Simulation summary

According to r²SCAN, MoRu₃ (#187) has a spectral position of the reflectivity minimum of 600 nm and a R_min at the reflectivity dip of 66 %.

According to r²SCAN, Sc₄SbN₂S (#187) has a spectral position of the reflectivity minimum of 420 nm and a R_min at the reflectivity dip of 30 %.

At the r²SCAN level, TiVAl₆ (#123) shows a spectral position of the reflectivity minimum of 450 nm and a R_min at the reflectivity dip of 47 %.

According to r²SCAN, Y₃Cu₂Zn₄ (#12) has a spectral position of the reflectivity minimum of 410 nm and a R_min at the reflectivity dip of 28 %.

At the r²SCAN level, LaAu₂Si (#63) shows a spectral position of the reflectivity minimum of 750 nm and a R_min at the reflectivity dip of 50 %.

According to r²SCAN, ScCoSi₂ (#63) has a spectral position of the reflectivity minimum of 560 nm and a R_min at the reflectivity dip of 45 %.

According to r²SCAN, RuO₂F₂ (#92) has a spectral position of the reflectivity minimum of 620 nm and a R_min at the reflectivity dip of 30 %.

At the r²SCAN level, gamma-brass Co₂Zn₁₁ shows a spectral position of the reflectivity minimum of 540 nm and a R_min at the reflectivity dip of 59 %.